BN (F-43m), Cu on B's site, charge -1, 1 unpaired electron by r2SCAN (remark: rough, as its electronic state depends on the k-points; the force constants are rough) => stretching force constant between copper and each of its 4 nearest nitrogen atoms 16.6 eV/Å²